Calculated properties

## Au2 I1 K3 [No. 123]
vdW-DF3-opt1 results
remark: doubtful: the gap is so narrow that the bands may be inverted
mean electron effective mass: 0.31 m_e

## Ra1 S2 [No. 15], +1.6% biaxial strain in the (001) plane, other dimensions held
HSE06 results
theoretical band gap: 2.91 eV

## Au1 Cu1 I4 Rb1 Tl1 [No. 5]
HSE12s results
theoretical smallest direct gap: 3.821 eV

## titanium(IV) oxide-II, +1.2% uniaxial strain along [010]
GFN1-xTB (tight binding) results
energy relative to the unstrained cell: 0.663 meV/atom
uniaxial stress, positive in tension: 1.967 GPa

## As1 Cd1 Ga1 S1 [No. 160]
PBEsol results
remark: without LO-TO splitting
highest zone-center phonon frequency: 312 cm-1

## ordered K0.5Na0.5MgAs [No. 99]
MACE-MPA-0 (machine-learned potential) results
bulk modulus: 30 GPa

## germanium (Ge), at 3 GPa
GFN1-xTB (tight binding) results
density of states within about 0.2 eV of the Fermi level: 0.032 states/eV per atom

## WPd2 [Immm]
r2SCAN results
volume: 14.8 Å³/atom